First-principles data

Crystal  Symmetry  Functional  Elastic constant (C44) [GPa]  Elastic constant (C55) [GPa]  Elastic constant (C66) [GPa]  Elastic constant (C15) [GPa]  Elastic constant (C25) [GPa]  Elastic constant (C35) [GPa]
monoclinic IrY3Si3  C2/m, monoclinic  DFT (r2SCAN)  86.1  60.7  83.8  -6.4  -0.8  3.9